TiTa₂C₃ (space group P-3m1, #164), Si_C (site 4 of 4), 1 in 24 by SCAN+rVV10 => density of states N(E) averaged over approximately EF ± 0.4 eV 0.287 states/eV per atom
Ge₃C₂ (space group Imm2, #44), V_C⁰ (site 2 of 2), 30-atom cell by HSE06 hybrid DFT => density of states N(E) averaged over approximately EF ± 0.4 eV 0.107 states/eV per atom
Ti₃HfC₂N₂ (space group Pmmm, #47) by DFT (PBEsol) => density of states N(E) averaged over approximately EF ± 0.4 eV 0.297 states/eV per atom
Cu₂MgCa₂ (space group P-3m1, #164), Cd_Mg, 1 in 6 by r2SCAN+rVV10 (remark: doubtful) => density of states N(E) averaged over approximately EF ± 0.4 eV 0.639 states/eV per atom
L12 Al₃Zr (space group Pm-3m, #221) by r2SCAN meta-GGA => density of states N(E) averaged over approximately EF ± 0.4 eV 0.427 states/eV per atom
GaZn₃Cu₄La₂ (space group P-4m2, #115), Gaᵢ⁰, 30-atom cell by r2SCAN meta-GGA => density of states N(E) averaged over approximately EF ± 0.4 eV 0.520 states/eV per atom
Cu₂YO₄ (space group I4₁/a, #88) by DFT (PBEsol) => density of states N(E) averaged over approximately EF ± 0.4 eV 0.397 states/eV per atom, spin polarization near EF 23.92 %, largest on-site spin moment 0.229 μ_B
Fe2MnSnN (space group P4/mmm) by DFT (PBEsol) (remark: doubtful) => density of states N(E) averaged over approximately EF ± 0.4 eV 0.930 states/eV per atom, spin polarization near EF -29.85 %, largest on-site spin moment 1.601 μ_B
Cu₄Co₃ (space group R-3m, #166), Ni_Cu (next to 6 Co and 6 Cu), 6.25% Ni by r2SCAN meta-GGA => density of states N(E) averaged over approximately EF ± 0.4 eV 0.621 states/eV per atom, spin polarization near EF -52.22 %, net spin magnetic moment per cell 21.84 μ_B, largest on-site spin moment 1.921 μ_B
Pt₃ZrMg₂ (space group P-3m1, #164), V_Mg⁰ (site 1 of 3), 36-atom cell by OFR2 => density of states N(E) averaged over approximately EF ± 0.4 eV 0.502 states/eV per atom
Cu₄RhTa (space group F-43m, #216) by DFT (PBEsol) => density of states N(E) averaged over approximately EF ± 0.4 eV 0.418 states/eV per atom, GH 92.36 GPa, polycrystalline Young's modulus (Hill) 243.2 GPa, elastic constant C11 361.0 GPa, elastic constant C12 150.5 GPa, elastic constant C44 84.65 GPa
Ir₃NbY₂ (space group P6₃/mmc, #194), Hf_Nb, 1 in 6 by HSE06 hybrid DFT => density of states N(E) averaged over approximately EF ± 0.4 eV 0.502 states/eV per atom
Zn₃RuLa₂ (space group R-3m, #166), V_La⁰, 24-atom cell by vdW-DF-cx => density of states N(E) averaged over approximately EF ± 0.4 eV 0.650 states/eV per atom
Nb4MoW3B4 (space group Cm) by r2SCAN meta-GGA => density of states N(E) averaged over approximately EF ± 0.4 eV 0.298 states/eV per atom, energy of mixing ΔE_mix (reference states: NbMoB and NbWB, both in space group Cmcm) -0.764 meV atom⁻¹
CdNi₄Dy (space group F-43m, #216), Er_Dy, 1 in 4 by r2SCAN meta-GGA (remark: not the ground state) => density of states N(E) averaged over approximately EF ± 0.4 eV 1.220 states/eV per atom, spin polarization near EF -54.18 %, net spin magnetic moment per cell 20.52 μ_B, largest on-site spin moment 4.803 μ_B
LaMn2Al2C (space group P4/mmm) by r2SCAN meta-GGA => density of states N(E) averaged over approximately EF ± 0.4 eV 0.555 states/eV per atom, spin polarization near EF 22.02 %
Cu5AgSn2Sb2 (space group Pm) by DFT (PBEsol) => density of states N(E) averaged over approximately EF ± 0.4 eV 0.367 states/eV per atom, GH 14.98 GPa, polycrystalline Young's modulus (Hill) 42.76 GPa, maximum zone-centre vibrational frequency of the computational cell 192.3 cm⁻¹, energy of mixing ΔE_mix (reference states: Ag₃SnSb and Cu₃SnSb, both in space group P21/m) 16.62 meV atom⁻¹, ν (Hill average) 0.427
GaMo₂C MAX phase (space group P6₃/mmc, #194), Zn_Ga, 1 in 8 by r2SCAN meta-GGA => density of states N(E) averaged over approximately EF ± 0.4 eV 0.541 states/eV per atom
RhIr₂Fe (space group Pmm2, #25) by r2SCAN meta-GGA (remark: not the ground state) => density of states N(E) averaged over approximately EF ± 0.4 eV 0.943 states/eV per atom, spin polarization near EF -1.51 %, largest on-site spin moment 3.219 μ_B
Ag₅Au₅Ba₂ (space group Pmmm, #47), Cs_Ba (next to 12 Ag and 6 Au), 1 in 4 by r2SCAN+SOC => density of states N(E) averaged over approximately EF ± 0.4 eV 0.345 states/eV per atom
Al₅NiRu₅Nb (space group I-4m2, #119), Nᵢ⁰, 24-atom cell by r2SCAN meta-GGA => density of states N(E) averaged over approximately EF ± 0.4 eV 0.228 states/eV per atom
Ca2SnBiO6 (space group R3), neutral Bi-on-Ca antisite (site 1 of 2), 30-atom cell by DFT (PBEsol) => density of states N(E) averaged over approximately EF ± 0.4 eV 0.146 states/eV per atom
Ni₅Pd₂Pt (space group Pmm2, #25) by DFT (PBEsol) => density of states N(E) averaged over approximately EF ± 0.4 eV 1.487 states/eV per atom, spin polarization near EF -53.03 %, largest on-site spin moment 0.769 μ_B
Ag6ZnGa (space group P4/mmm), Cd substituting for Ga, 1 in 4 by r2SCAN+SOC => density of states N(E) averaged over approximately EF ± 0.4 eV 0.282 states/eV per atom